Computed values

Q: What does r²SCAN+rVV10 give for rhombohedral Ti2Be4B2C3 (R-3m)?
A: The shear modulus is 234.7 GPa and the Young's modulus is 527 GPa.

Q: What does r2SCAN meta-GGA give for tetragonal Cu2ScF7 (I4/mmm)?
A: The volume is 19 Å³ per atom.